First-principles data

1. reaction Ru(CH2CHCH2)2(cod)(g) + 39/2 O2(g) → Ru(s) + 14 CO2(g) + 11 H2O(g), cod: 1,5-cyclooctadiene: CCSD(T) with measured sublimation enthalpies reaction enthalpy at 298 K -87.45 eV